Simulation summary

GeLa2MgO6 (space group No. 148) / DFT-r2SCAN / density ρ 6.66 g/cc / ΔE vs. competing phases -22 meV/atom / cohesion energy 6.17 eV/atom
B12CoO54S11 (space group No. 1) / r²SCAN+rVV10 / mean atomic volume 10.5 Å³ per atom
Pd5Pt3 (space group R-3m) / DFT-r2SCAN / bulk elastic modulus 214 GPa
BeHgSe2 (space group No. 115) / DD-RSH-CAM with spin-orbit coupling / calculated band gap 1.64 eV
S4SbSc5 (space group No. 71) / DFT-r2SCAN / shear modulus μ 54 GPa / Young's modulus E 136 GPa
AsSZr (space group No. 129) / r²SCAN+rVV10 / mean atomic volume 18.2 Å³ per atom
GdMo5O8 (space group No. 14) / DFT-r2SCAN / enthalpy of formation -2.19 eV/atom
AgGaMg2Te4 (space group No. 121), interstitial potassium atom (K_{i}) / the study of a defect (r²SCAN+rVV10, against HSE06's band edges, with one trapped carrier's self-interaction removed) / ΔH_f of the defect at E_F = E_VBM + E_g/2 in its most favorable growth limit 2.16 eV / ΔE_f of the interstitial (E_F at mid-gap, μ of the pure element) 0.01 eV
N2Sn2Th3 (space group No. 12), neutral nitrogen vacancy (VN) / r²SCAN+rVV10 / change in total cell magnetization due to one vacancy 0.00 μB
Ho2PbPd2 (space group No. 127), (211) surface / DFT-r2SCAN / γ_surf 1.11 J/m2
CrVO4-type titanium(III) orthophosphate / r²SCAN+U / net magnetic moment μ 0.00 μB per atom
Pd2Pt3Sr (space group No. 191) / DFT-r2SCAN / enthalpy of formation -0.57 eV/atom
Au3KMg2 (space group No. 63), (110) surface / DFT-r2SCAN / γ_surf 0.59 J/m2
TaW5 (space group Cmmm) / DFT-r2SCAN / enthalpy of formation -0.07 eV/atom
CdMg2Te3 (space group No. 156) / r²SCAN+rVV10 / shear modulus μ 13 GPa / Young's modulus E 36 GPa
CdKNdTe3 (space group No. 63), (100) surface, atoms: as cut, against: water / HSE06, as a correction to r²SCAN+rVV10 (remark: a learned potential puts a cut that couldn't be used 0.06 J/m² lower; 4f levels left out) / IP_HSE06 4.59 eV / depth of the HSE06 conduction band minimum below the vacuum level 2.70 eV
ZnBeSi2N4 (space group I-4), (101) surface / r²SCAN+rVV10 (remark: may be polar) / γ_surf 3.25 J/m2
Pb8Sn7TaTe16 (space group No. 8) / r²SCAN+rVV10 / bulk elastic modulus 37 GPa
STe5Y4 (space group No. 12), (001) surface / r²SCAN+rVV10 / work function 5.54 eV
Cu2In2S3Te (space group No. 5), interstitial nitrogen atom (N_{i}) / the study of a defect (r²SCAN, against HSE06's band edges) / ΔH_f of the defect at E_F = E_VBM + E_g/2 in its most favorable growth limit 3.38 eV / ΔE_f of the interstitial (E_F at mid-gap, μ of the pure element) 2.35 eV
CrNiP (space group Pnma), (210) surface / RPBE / DFT (RPBE) adsorption energy for N* 0.76 eV
zeta-C3Ta4 (space group No. 166), (0001) surface, sites: 2 / RPA, on RPBE's structures / RPA adsorption energy of CO -1.76 eV
IrLa (space group No. 194) / DFT-r2SCAN / bulk elastic modulus 100 GPa
In8La3Li3 (space group No. 71) / r²SCAN+rVV10 / shear modulus μ 35 GPa / Young's modulus E 85 GPa